1. sapphire (Al₂O₃), Rh_Al, lowest-energy configuration for each charge state: HSE (remark: not checked against measurements) change in defect formation energy at -1.5% volumetric strain under hydrostatic deformation, charge state 0 132 meV, change in defect formation energy at +1.5% volumetric strain under hydrostatic deformation, charge state 0 -126 meV, strain-induced shift in formation energy under -2% in-plane biaxial strain on (001), charge state q = 0 269 meV, strain-induced shift in formation energy under +2% in-plane biaxial strain on (001), charge state q = 0 -277 meV, change in defect formation energy at -1% strain under uniaxial stress along [100] for charge state 0, most favorable orientation 48 meV, change in defect formation energy at +1% strain under uniaxial stress along [100] for charge state 0, most favorable orientation -48 meV
2. amorphous In-Ga-Zn oxide (In:Ga:Zn = 1:1:2), O atom (bonded to 1 In and 2 Ga; 2.67 Å from the defect) at an O vacancy holding one H (charge -1; as H on metal; the missing O was bonded to 2 Ga and 1 Zn; nearest metals In at 1.8 Å, Zn at 2.1 Å, Ga at 2.7 Å, In at 3.0 Å and Ga at 3.1 Å): r²SCAN (remark: such values missed their lab check; a learned potential made the glass; it may ionize in a larger cell; metals trap two of the electrons, and in HSE06 such forms are almost never as stable as charge +1) C_Q (e²qQ/h) of ¹⁷O 5.83 MHz, quadrupolar asymmetry 0.37
3. amorphous In-Ga-Zn oxide (In:Ga:Zn = 1:1:4), In atom (neighbours O at 2.07, 2.12, 2.20, 2.25, 2.39 and 2.57 Å; nearest metal Zn at 3.11 Å; 3.91 Å from the defect) at an O vacancy holding two H (charge +1; as two H on metals; the missing O was bonded to 2 In and 2 Zn; nearest metals Zn at 2.0 Å, In at 2.0 Å, Zn at 2.2 Å, In at 2.9 Å and Ga at 3.0 Å): HSE06 on r2SCAN geometries (remark: a learned potential made the glass; the structure isn't a minimum in HSE06; this form is never the stable one in HSE06) l = 0 component of the spin population in the atom's PAW augmentation sphere -0.002 electrons, atomic p spin population (PAW sphere) -0.001 electrons, n_d↑ − n_d↓ in the atom's PAW sphere 0.001 electrons
4. fluorine substituting for oxygen in amorphous indium gallium oxide with In:Ga = 2:1, where the host O had one 1.83 Å bond to Ga and two bonds to In of 2.03 and 2.11 Å: DD-PBE0 (remark: a learned potential made the glass; not checked against measurements; one site in one model; the ion has left its site, so it's more like an interstitial near a neutral vacancy) (+/-) transition level below the conduction band -0.65 eV
5. amorphous HfF₄ model, reaction Hf(OCH3)* + F* + CH3OH(g) → Hf(OCH3)2* + HF(g) at a top Hf atom (originally bonded to 6 F), simulation cell with a 1.39 nm² cross-section parallel to the surface: ωB97M-V//r2SCAN+rVV10 (remark: not checked against measurements; one site of one small amorphous model) reaction energy for uptake of the ligand 0.05 eV
6. reaction SiCl* → Cl* + Si* on Mo/Si-terminated tetragonal MoSi2(110): rev-vdW-DF2 (remark: this method missed its lab check; an earlier saddle may be higher) activation energy (E_a) relative to the adsorbed reactant state 0.04 eV
7. Br–W pair (neutral atoms, isolated), lowest electronic state located, positive if the negative end points away from W: scalar-relativistic r2SCAN net electric dipole at a pair distance of 0.35 Å -0.35 D, net electric dipole at a pair distance of 0.4 Å 1.77 D, net electric dipole at a pair distance of 0.45 Å 0.22 D, net electric dipole at a pair distance of 0.5 Å -3.26 D, net electric dipole at a pair distance of 0.6 Å -3.97 D, net electric dipole at a pair distance of 0.7 Å -3.48 D
8. gas-phase dissociative ionization e⁻ + Mo(O)Et → MoO⁺ + C2H5 + 2 e⁻: ωB97M-V//ωB97X-D3(BJ) (remark: not checked against measurements; a ground state's spin is unsure) thermochemical onset at 0 K 10.24 eV
9. a-InGaZnO₄ (low density, 4.75 g/cc), O atom (bonded to 1 In and 2 Ga; 3.60 Å from the defect) at an O vacancy (charge 0; the missing O was bonded to 1 In, 1 Ga and 1 Zn; nearest metals In at 1.6 Å, Ga at 1.7 Å, Zn at 1.8 Å, In at 3.7 Å and Zn at 4.0 Å): r²SCAN (remark: such values missed their lab check; a learned potential made the glass) C_Q (e²qQ/h) of ¹⁷O 3.95 MHz, quadrupolar asymmetry 0.17
10. MoF adsorbed on F-precovered Mo(110) with 10.7 F atoms per nm², 1.12 nm² of surface per periodic cell: rev-vdW-DF2 (remark: this method missed its lab check on clean surfaces; the layer rearranges into a higher form than its reference, and a lower one may exist; the layer has a lower arrangement that the search missed) formation energy with Mo(s), HF(g) and H₂(g) as reference states 0.33 eV, adsorption energy relative to that on the clean surface (positive = destabilized) 0.66 eV
11. bare Al(111) surface, reaction MoF6 → MoF5* + F* (dissociative adsorption), cell cross-section 1.10 nm² parallel to the surface: transition-state theory on rev-vdW-DF2//r2SCAN+rVV10 (remark: r2SCAN+rVV10 missed its lab check on barriers; a barrierless path may exist) log10 k_ads→TS (k in s⁻¹) at 100 °C 9.5, log10 k_ads→TS (k in s⁻¹) at 200 °C 10.2, log10 k_ads→TS (k in s⁻¹) at 300 °C 10.7, log10 k_ads→TS (k in s⁻¹) at 400 °C 11.1
12. cubic SrTiO3 (Pm-3m), W on Sr's site, in the growth that favours it most, with chemical potentials relative to the elements of 0 eV for W and -3.9 eV for Sr: r2SCAN with HSE06 band edges (remark: not checked against measurements) formation energy E_f of the defect with charge +4 for a Fermi level at the top of the valence band -8.87 eV, formation energy E_f of the defect with charge +2 for a Fermi level at the top of the valence band -3.37 eV, defect formation energy at mid-gap -2.20 eV
13. gas-phase ion-pair formation e⁻ + SnEt2Cl2 → SnEtCl2⁻ + C2H5⁺ + e⁻: PBE0-D3(BJ)//ωB97X-D3(BJ) (remark: not checked against measurements) thermochemical onset at 0 K 7.79 eV
14. Si at a subsurface interstitial site of the Al/Sc-terminated Al₃Sc(111) surface, energetically most favourable site up to 2.15 Å into the slab, at 1.1 Si atoms per square nanometre: BEEF-vdW on rescaled rev-vdW-DF2 geometries (remark: the same calculation in rev-vdW-DF2 missed its lab check on pure metals; metastable, as a structure with a displaced host atom lies lower) absorption energy (Si taken from solid Si, negative if exothermic) 0.63 eV, energy relative to the adsorbed state Si* 0.93 eV
15. HfO2 (Pca21), N on O's site next to Ti on Hf's site, in its lowest form at each charge: HSE (remark: not checked against measurements) relaxation volume in charge state +1 with the Fermi level at the valence band maximum -1.1 Å³, relaxation volume in charge state +1 with the Fermi level at the conduction band minimum 0.3 Å³, formation energy shift per percent of tensile biaxial (001) strain, q = +1, at E_F = E_V 62 meV/%, linear coefficient of E_f(ε) for uniaxial stress in the [100] direction, ε > 0 in tension, charge state +1, ε_F at the VBM 44 meV/%
16. isolated slab with 8 metal-atom layers built from bulk P21/c ZrO₂ in the (1̄01) orientation, H₂O coverage of 1 per 35 Å² on each side: one-shot HSE06 on r2SCAN+rVV10 orbitals and geometries (remark: not checked against measurements; sensitive to the arrangement of H) ionization energy shift with respect to the bare film (referenced to the bulk band edge, average of both faces) 0.31 eV
17. amorphous-phase Sc₂O₃, reaction Sc-O + H2O → Sc-OH + H-O of one molecule with one Sc-O bond, at one 2.11 Å bond picked for a low transition state and for a low product, with the attacked Sc bonded to 6 O, and the leaving O to 4 Sc at angles of 101°, 104° and 113° to the bond: r2SCAN+rVV10 (remark: a learned potential made the glass; the attacked bond doesn't fully break) ZPE correction to the barrier measured from the separated reactants (free gas and empty glass) 0.01 eV
18. sinoite (Si₂ON₂), Pb_Si: DD-RSH-CAM (remark: spin-orbit coupling matters here, and is left out; the carriers may be the host's own; a charge may not be stable; the host's gap may be too wide) (2-/4-) transition level above the valence band 7.55 eV, (2-/4-) transition level below the conduction band 0.56 eV
19. Pt₂Al₃ (#164), off-stoichiometric, +0.2 at.% Pt: PBEsol + transition-state theory with r2SCAN vibrations (remark: the same calculation in r2SCAN missed its lab check on diffusion in compounds; a lower path may exist) activation energy for net-transport (non-tracer) diffusion of whole formula units in the basal plane at 300 °C 2.18 eV, log10 of the mass-transport (not tracer) diffusion coefficient of whole formula units in cm²/s at 100 °C in the basal plane -32.6, log10 of the mass-transport (not tracer) diffusion coefficient of whole formula units in cm²/s at 300 °C in the basal plane -22.3, log10 of the mass-transport (not tracer) diffusion coefficient of whole formula units in cm²/s at 400 °C in the basal plane -19.5
20. gaseous OsF, name: osmium monofluoride: ωB97X-D3(BJ) Os–F separation 1.823 angstrom
21. oxygen vacancy located in the (100) 180° domain wall of tetragonal BaTiO₃, coherently strained on SrTiO₃, defect in the +2 charge state at (0.5, 0, 0.5) of the non-polar reference cell, areal defect density on the wall 1/65 Å⁻², flat-wall migration: HSE06 on r2SCAN+rVV10 geometries (remark: not checked against measurements; uncorrected for its images' field, which can attract the wall; may not be converged with the cell's length) easier-direction activation barrier for a domain-wall step across the defect 0.398 eV, E_a for the wall step through the defect, harder direction 0.398 eV, overall migration barrier of the domain wall past the defect in the easier direction 0.416 eV, overall DW propagation barrier across the defect site (harder direction) 0.416 eV
22. NiSi₂ (#225), nickel-on-silicon-site plus silicon monovacancy pair: RPBE (remark: the same calculation in r2SCAN missed its lab check on diffusion in compounds) E_m 1.34 eV, migration barrier E_m (reference: lowest metastable intermediate on the minimum-energy path) 1.16 eV
23. InMe3 adsorbed on Si0.5Ge0.5(100)-(2×1), with one H on each dimer atom, coverage 0.82 per nm², intact: ωB97M-V//r2SCAN+rVV10 (remark: not checked against measurements; one random arrangement of the alloy; at best metastable, as a reacted form is lower in r2SCAN+rVV10) adsorption energy (negative if bound) -0.58 eV
24. Σ3 (112)[11̄0] symmetric tilt grain boundary in CsCl-type RuAl with interstitial B, 0.87 nm² per solute atom: RPBE (remark: not checked against measurements) effect of solute on work of separation, per solute atom, Rice-Wang (positive = cohesion-enhancing, negative = embrittling), ground-state solute site on either fracture surface -0.42 eV
25. 4H-SiC (#186), Ti_Si–Cᵢ, 4H polytype, charge 0, Cs symmetry, local vibrational mode: the 2nd highest of 3, an asymmetric Si-C-Ti stretch: HSE06 at r2SCAN's lattice (remark: may lie within the host's longitudinal optical band) mode frequency (harmonic) 998 cm⁻¹
26. the gas-phase addition CrO2Cl2 + NH3 → CrO(NH2)(OH)Cl2: r2SCAN-D4//ωB97X-D3(BJ) (remark: not checked against measurements; a species has a lower, rearranged form) ΔH_rxn at 298 K 70.1 kJ mol⁻¹
27. clean TiN(100), pentanenitrile adsorbed, cell footprint 1.16 nm²: r2SCAN+rVV10 adsorption-induced dipole moment per cell, positive if its positive end points away from the surface 0.68 e Å, work-function shift on adsorption -1.06 eV, zero-point energy (ZPE) contribution to the adsorption energy 0.02 eV, harmonic-limit adsorption entropy at 250 °C, 1 bar -179 J/(mol K)
28. gas-phase dissociative ionization e⁻ + In(acac) → In⁺ + acac + 2 e⁻, acac: acetylacetonato: ωB97M-V//ωB97X-D3(BJ) (remark: not checked against measurements) thermochemical onset at 0 K 9.61 eV
29. OSG (SiCOH) with a Si-CH₂-Si to Si-O-Si ratio of 1:3 (Si₃₂C₁₆O₄₈H₃₂ cell), one NH3 molecule, one simulation cell's bottleneck, Si8C3O5 ring, centered 2.3 Å from the closest atom of the pristine glass, closest contact H···H = 1.88 Å: r2SCAN on r2SCAN+rVV10 geometries (remark: not checked against measurements; the glass is a bond-switching model) permeation energy barrier ΔE_perm (top of the easiest pathway through the glass, with the free gas as zero) 0.35 eV, migration energy E_m (deepest site to the peak of the lowest-barrier path across the glass) 0.62 eV
30. gaseous ZrCl3(OCH2CF3), name: trichloro(2,2,2-trifluoroethoxo)zirconium: ωB97M-V without VV10//ωB97X-D3(BJ) (remark: not checked against measurements) mean electronic polarisability at zero frequency 16.9 Å³
31. SiO₂/Si(001), O atom (bonded to 2 Si at 1.57 to 1.80 Å with an angle of 144°; 3.6 Å from the defect's centre; 3.1 Å into the amorphous SiO2 from the interface) at an O dangling bond (backed by one Si) (charge -1; 4.0 Å into the amorphous SiO2 from the interface) in a stack: PBEsol ΔSCF on HSE06 geometries (remark: atoms' shifts narrowly missed their lab check; one small model of the interface) XPS binding-energy shift of O 1s from the same atom's defect-free value -2.32 eV, initial-state term of ΔE_B(O 1s) relative to the same atom in the defect-free model -2.09 eV, O 1s chemical shift due to final-state effects, relative to the same atom in the defect-free system -0.23 eV
32. gaseous SiF(NMe2)2, name: bis(dimethylamido)fluorosilicon: ωB97M-V without VV10//ωB97X-D3(BJ) (remark: not checked against measurements) mean electronic polarisability at zero frequency 14.8 Å³